{"formula": "amorphous SiO2 surface bearing 4.1 OH groups per nm²", "case": "reaction [C11H19O2]* + Ru(EtCp)2 → EtCp* + [C11H19O2]Ru(EtCp) (Ru(EtCp)2 = bis(ethylcyclopentadienyl)ruthenium) at a full inhibitor layer of 2,2,6,6-tetramethyl-3,5-heptanedione (enol) (bound by Hthd + OH* → C11H19O2* + H2O; 1.4 per nm²), 1.45 nm² cell, gas at 10 Pa", "xc": "transition-state theory on HSE06-D3(BJ)//r2SCAN+rVV10", "remark": "not checked against measurements; a structure isn't fully relaxed; from a constrained structure, not a true saddle; one patch of a glass that a learned potential made; the final products' energy is unknown; the reference layer relaxed to a lower form; the slab has a lower form; with estimated vibrations", "log10 of the net rate per site in s⁻¹, ignoring competing reactions (150 °C)": -97.6, "log10 of the net rate per site in s⁻¹, ignoring competing reactions (250 °C)": -79.6, "log10 of the net rate per site in s⁻¹, ignoring competing reactions (350 °C)": -67.3}